Within r²SCAN+rVV10, orthorhombic FeSe2 (010) with a cubic KBr (100) overlayer, coincidence cell 2 is found to have a work of separation of 0.330 J/m², a shortest distance across of 3.11 Å and an interface dipole of -1.29 eV.

F-43m AgI(110) on Fm-3m PbTe(110), fit 2 was studied in r²SCAN+rVV10, where its work of separation equals 0.562 J/m², its shortest distance across equals 2.74 Å and its interface dipole equals 0.650 eV.

orthorhombic Sc2S3 (001) with a cubic LiBr (100) overlayer was studied in r²SCAN+rVV10, where its work of separation equals 0.513 J/m², its shortest distance across equals 2.41 Å and its interface dipole equals -0.294 eV.

hexagonal BN (0001) with a trigonal MgCl2 (0001) overlayer was studied in r²SCAN+rVV10, where its work of separation equals 0.244 J/m², its shortest distance across equals 3.39 Å and its interface dipole equals 0.0960 eV.

the Pd (001)/HfO2 (001) (baddeleyite type) interface was studied in r²SCAN+rVV10 (remark: this method failed a lab check: a work of adhesion's change between two substrates), where its work of separation equals 1.48 J/m², its work of adhesion (at most twice the metal's surface energy) equals 1.48 J/m² and its contact angle equals 107 degrees.

Within r²SCAN+rVV10, hexagonal MgTe (10-10) with a hexagonal MoSe2 (0001) overlayer is found to have a work of separation of 0.218 J/m², a shortest distance across of 3.13 Å and an interface dipole of -0.499 eV.

tetragonal Ca2ZnN2 (001) with a hexagonal AlN (10-10) overlayer, coincidence cell 3 was studied in r²SCAN+rVV10, where its work of separation equals 1.32 J/m², its shortest distance across equals 2.02 Å and its interface dipole equals 3.04 eV.

Cmcm BaPd(010) on P4132 Nb3Al2C(100) was studied in r²SCAN+rVV10, where its work of separation equals 1.78 J/m², its shortest distance across equals 2.13 Å and its contact potential equals -1.84 eV.

Within r²SCAN+rVV10, orthorhombic Bi2MoO6 (100) with a cubic ZnSe (100) overlayer, coincidence cell 4 is found to have a work of separation of 0.690 J/m², a shortest distance across of 1.98 Å and an interface dipole of 0.146 eV.

monoclinic LaVO4 (010) with a trigonal La2O3 (0001) overlayer was studied in r²SCAN+rVV10, where its work of separation equals 0.787 J/m², its shortest distance across equals 2.29 Å and its interface dipole equals -0.624 eV.

Within r²SCAN+rVV10, orthorhombic Cu2HgSiSe4 (010) with a hexagonal CdBr2 (0001) overlayer is found to have a work of separation of 0.229 J/m², a shortest distance across of 3.58 Å and an interface dipole of -0.0503 eV.

tetragonal BaHfN2 (001) with a cubic InP (100) overlayer was studied in r²SCAN+rVV10, where its work of separation equals 1.61 J/m², its shortest distance across equals 1.73 Å and its interface dipole equals 4.28 eV.

the NbNi2Te3 bilayer was studied in r²SCAN+rVV10 (remark: this method failed a lab check: work of separation), where its work of separation equals 0.356 J/m².

Within r²SCAN+rVV10, tetragonal K2HgO2 (001) with an orthorhombic CaTiO3 (010) overlayer is found to have a work of separation of 1.60 J/m², a shortest distance across of 2.17 Å and an interface dipole of 4.29 eV.

Within r²SCAN+rVV10, cubic NaCl (100) with a tetragonal Bi2O2Te (101) overlayer is found to have a work of separation of 0.298 J/m², a shortest distance across of 2.47 Å and an interface dipole of -0.0346 eV.

Within r²SCAN+rVV10, cubic V3Sb (110) with a cubic Pt (110) overlayer is found to have a work of separation of 7.00 J/m², a shortest distance across of 2.37 Å and a contact potential of 1.59 eV.

Within r²SCAN+rVV10, the Ir (001)/X1 oxyorthosilicate-type La2SiO5 (100) interface (remark: this method failed a lab check: a work of adhesion's change between two substrates) is found to have a work of separation of 1.50 J/m², a work of adhesion (at most twice the metal's surface energy) of 1.50 J/m² and a contact angle of 125 degrees.

Within r²SCAN+rVV10, V(110) on SrF2(111) (fluorite structure) (remark: this method failed a lab check: a work of adhesion's change between two substrates) is found to have a work of separation of 0.700 J/m², a work of adhesion (at most twice the metal's surface energy) of 0.695 J/m² and a contact angle of 140 degrees.

Within r²SCAN+rVV10, tetragonal BaAl2Te4 (100) with a tetragonal BPO4 (100) overlayer is found to have a work of separation of 0.174 J/m², a shortest distance across of 3.06 Å and an interface dipole of -0.534 eV.

Within r²SCAN+rVV10, orthorhombic Y3TaO7 (010) with an orthorhombic CdP2 (100) overlayer is found to have a work of separation of 0.688 J/m², a shortest distance across of 2.15 Å and an interface dipole of 0.0880 eV.

cubic BP (110) with a cubic Co2FeAl (110) overlayer was studied in r²SCAN+rVV10 (remark: this method failed a lab check: work of separation), where its work of separation equals 2.94 J/m².

Within r²SCAN+rVV10, P4/nmm PbBrF(001) on Fm-3m SnF3(100) is found to have a work of separation of 0.353 J/m², a shortest distance across of 2.50 Å and an interface dipole of -0.0361 eV.

Within r²SCAN+rVV10, orthorhombic Cu2CdGeS4 (010) with a trigonal SnS2 (0001) overlayer is found to have a work of separation of 0.345 J/m², a shortest distance across of 2.31 Å and an interface dipole of 0.250 eV.

cubic PbSe (110) with a triclinic Mg2V2O7 (001) overlayer was studied in r²SCAN+rVV10, where its work of separation equals 0.356 J/m², its shortest distance across equals 2.62 Å and its interface dipole equals 0.0821 eV.

Within r²SCAN+rVV10, orthorhombic Bi2TeO6 (010) with a hexagonal ZnO (11-20) overlayer is found to have a work of separation of 2.22 J/m², a shortest distance across of 1.96 Å and an interface dipole of -0.860 eV.

Within r²SCAN+rVV10, I4/mmm In(101) on P63/mmc MoS2(0001) (remark: this method failed a lab check: work of separation) is found to have a work of separation of 0.521 J/m².

monoclinic GdTaO4 (001) with a cubic KF (100) overlayer was studied in r²SCAN+rVV10, where its work of separation equals 0.867 J/m², its shortest distance across equals 2.28 Å and its interface dipole equals -2.43 eV.

cubic SrO (100) with a hexagonal TaGe2 (10-11) overlayer was studied in r²SCAN+rVV10 (remark: this method failed a lab check: work of separation), where its work of separation equals 1.13 J/m².

Within r²SCAN+rVV10, cubic InAs (110) with a cubic CdSe (110) overlayer is found to have a work of separation of 1.14 J/m², a shortest distance across of 2.60 Å and an interface dipole of 0.227 eV.

Fm-3m Au(100) on Pm-3m CsPbBr3(100) was studied in r²SCAN+rVV10 (remark: this method failed a lab check: work of separation), where its work of separation equals 0.661 J/m².

Within r²SCAN+rVV10, Cmcm SrSn(001) on Fm-3m KCl(100) (remark: this method failed a lab check: work of separation) is found to have a work of separation of 0.293 J/m².

cubic TaIr3 (110) with a cubic Rh (110) overlayer, coincidence cell 3 was studied in r²SCAN+rVV10, where its work of separation equals 6.85 J/m², its shortest distance across equals 2.68 Å and its contact potential equals 0.472 eV.